First-principles data

## In<sub>4</sub>P<sub>2</sub>NSb (R3m)
WC results
mean density of states in a window of roughly ±0.2 eV centred on E<sub>F</sub>: 0.127 states/eV per atom

## VGaS<sub>4</sub> (Cmmm), at 3 GPa
PBEsol results
remark: doubtful
mean density of states in a window of roughly ±0.2 eV centred on E<sub>F</sub>: 0.393 states/eV per atom

## PtNi3Cu2Al4 (P3m1), +1% biaxial strain in the (10-10) plane
SCAN results
mean density of states in a window of roughly ±0.2 eV centred on E<sub>F</sub>: 0.502 states/eV per atom

## PbGeCO (P3m1)
PBE results
remark: doubtful
mean density of states in a window of roughly ±0.2 eV centred on E<sub>F</sub>: 0.152 states/eV per atom

## mercury(I) oxide (Hg<sub>2</sub>O) (Pn-3m), at 1 GPa
LDA results
remark: doubtful
mean density of states in a window of roughly ±0.2 eV centred on E<sub>F</sub>: 0.233 states/eV per atom

## delafossite PdCoO2 (R-3m), +2.4% uniaxial strain along [11-20]
PBEsol results
remark: doubtful
mean density of states in a window of roughly ±0.2 eV centred on E<sub>F</sub>: 0.229 states/eV per atom

## tetragonal BaFe2As2 (I4/mmm), +3% biaxial strain in the (001) plane, other dimensions held
PBEsol results
mean density of states in a window of roughly ±0.2 eV centred on E<sub>F</sub>: 0.560 states/eV per atom
energy difference ΔE with respect to the unstrained lattice: 21.51 meV per atom
mean in-plane normal stress in the tension-positive convention: 5.809 GPa

## Ni4SiGe3 (Cm)
PBEsol results
mean density of states in a window of roughly ±0.2 eV centred on E<sub>F</sub>: 0.364 states/eV per atom

## NiCo<sub>2</sub>MnB<sub>2</sub> (Cm)
PBEsol results
mean density of states in a window of roughly ±0.2 eV centred on E<sub>F</sub>: 1.002 states/eV per atom
spin polarization near the Fermi level: -25.06 %
highest spin magnetic moment among all atomic sites: 1.846 Bohr magnetons

## L12 Fe3Ni (Pm-3m), -3.6% biaxial strain in the (111) plane, other dimensions held
PBE results
mean density of states in a window of roughly ±0.2 eV centred on E<sub>F</sub>: 1.470 states/eV per atom
spin polarization near the Fermi level: 33.55 %
highest spin magnetic moment among all atomic sites: 1.503 Bohr magnetons

## cobalt aluminide (CoAl) (R-3m)
PBEsol results
mean density of states in a window of roughly ±0.2 eV centred on E<sub>F</sub>: 0.902 states/eV per atom
mean Fermi speed: 3.323 10⁵ m/s
spin polarization near the Fermi level: -43.16 %
highest spin magnetic moment among all atomic sites: 0.785 Bohr magnetons

## LiAgSe (P4/mmm), on the lattice of InLiSe
PBE results
mean density of states in a window of roughly ±0.2 eV centred on E<sub>F</sub>: 0.346 states/eV per atom
mean Fermi speed: 5.036 10⁵ m/s

## Li2Ga2Se3Te (P3m1), on the lattice of In2Ga2Se3Te
LDA results
mean density of states in a window of roughly ±0.2 eV centred on E<sub>F</sub>: 0.422 states/eV per atom

## PdPtSi<sub>2</sub> (Pmc2<sub>1</sub>), -2% uniaxial strain along [001]
PBEsol results
mean density of states in a window of roughly ±0.2 eV centred on E<sub>F</sub>: 0.242 states/eV per atom
energy difference ΔE with respect to the unstrained lattice: 3.932 meV per atom
uniaxial stress σ (positive in tension): -4.162 GPa

## Ni<sub>3</sub>Pd<sub>2</sub>RuSi<sub>3</sub> (Amm2), -1.5% biaxial strain in the (001) plane
PBE results
mean density of states in a window of roughly ±0.2 eV centred on E<sub>F</sub>: 0.441 states/eV per atom

## Nb2Ru3 (R-3m)
RPBE results
mean density of states in a window of roughly ±0.2 eV centred on E<sub>F</sub>: 1.185 states/eV per atom

## B2 W<sub>0.5</sub>Mo<sub>0.5</sub>
PBE results
mean density of states in a window of roughly ±0.2 eV centred on E<sub>F</sub>: 0.522 states/eV per atom
mean Fermi speed: 6.226 10⁵ m/s
intraband plasma frequency ω<sub>p</sub> (isotropic average): 7.346 eV
ρ<sub>0λ</sub> averaged over transport directions: 7.321 10⁻¹⁶ Ω m²

## MoTiSi<sub>4</sub> (F222)
PBEsol results
mean density of states in a window of roughly ±0.2 eV centred on E<sub>F</sub>: 0.361 states/eV per atom

## Pb<sub>5</sub>C<sub>4</sub>Ge (R3m), at 1 GPa
PW91 results
mean density of states in a window of roughly ±0.2 eV centred on E<sub>F</sub>: 0.193 states/eV per atom

## InSn5 (F222), -2% biaxial strain in the (001) plane
PBE results
mean density of states in a window of roughly ±0.2 eV centred on E<sub>F</sub>: 0.509 states/eV per atom
energy difference ΔE with respect to the unstrained lattice: 5.907 meV per atom
mean in-plane normal stress in the tension-positive convention: -1.667 GPa

## ZrSnSe2Te2 (P2/m), on the lattice of ZrPtSe2Te2
PBEsol results
mean density of states in a window of roughly ±0.2 eV centred on E<sub>F</sub>: 0.407 states/eV per atom

## NiCoW<sub>4</sub> (R-3m)
r2SCAN results
mean density of states in a window of roughly ±0.2 eV centred on E<sub>F</sub>: 0.823 states/eV per atom
spin polarization near the Fermi level: 4.88 %
highest spin magnetic moment among all atomic sites: 1.265 Bohr magnetons

## CsCl-type nickel monoaluminide, +0.75% biaxial strain in the (001) plane
PBEsol results
mean density of states in a window of roughly ±0.2 eV centred on E<sub>F</sub>: 0.413 states/eV per atom
mean Fermi speed: 7.375 10⁵ m/s
energy difference ΔE with respect to the unstrained lattice: 0.480 meV per atom
mean in-plane normal stress in the tension-positive convention: 0.978 GPa

## PdZrSi<sub>2</sub> (Pmc2<sub>1</sub>), on the lattice of TiPdSi2
PBEsol results
mean density of states in a window of roughly ±0.2 eV centred on E<sub>F</sub>: 0.348 states/eV per atom

## FeCd<sub>2</sub>ClBr<sub>5</sub> (P3m1), -1.5% biaxial strain in the (0001) plane
LDA results
mean density of states in a window of roughly ±0.2 eV centred on E<sub>F</sub>: 0.576 states/eV per atom
spin polarization near the Fermi level: -100 %
highest spin magnetic moment among all atomic sites: 3.350 Bohr magnetons

## B2 RuZr
optB88-vdW results
mean density of states in a window of roughly ±0.2 eV centred on E<sub>F</sub>: 0.331 states/eV per atom

## NbZrN<sub>2</sub> (P-6m2), +1% biaxial strain in the (0001) plane, other dimensions held
PBE results
mean density of states in a window of roughly ±0.2 eV centred on E<sub>F</sub>: 0.410 states/eV per atom
mean Fermi speed: 4.143 10⁵ m/s

## molybdenum ditelluride (MoTe<sub>2</sub>), 2D sheet
rSCAN results
mean density of states in a window of roughly ±0.2 eV centred on E<sub>F</sub>: 0.198 states/eV per atom

## ZrLaBr<sub>2</sub> (R3m), +1% biaxial strain in the (0001) plane
LDA (VWN) results
remark: doubtful: the average over energy may be far from the value at the Fermi level itself, and can even change the other way
mean density of states in a window of roughly ±0.2 eV centred on E<sub>F</sub>: 1.172 states/eV per atom

## AlTaHfC (P-3m1), -1.2% uniaxial strain along [0001]
PBE results
mean density of states in a window of roughly ±0.2 eV centred on E<sub>F</sub>: 0.305 states/eV per atom
energy difference ΔE with respect to the unstrained lattice: 1.724 meV per atom
uniaxial stress σ (positive in tension): -2.952 GPa

## Ge5Si2C (P3m1)
GFN1-xTB (tight binding) results
mean density of states in a window of roughly ±0.2 eV centred on E<sub>F</sub>: 0.099 states/eV per atom

## Ge2V2Te5 (P-3m1), +4.5% shear strain between [1-100] and [11-20]
rVV10 results
mean density of states in a window of roughly ±0.2 eV centred on E<sub>F</sub>: 0.820 states/eV per atom
spin polarization near the Fermi level: 94.51 %
highest spin magnetic moment among all atomic sites: 2.019 Bohr magnetons
energy difference ΔE with respect to the unstrained lattice: 4.214 meV per atom
σ<sub>shear</sub>: 1.057 GPa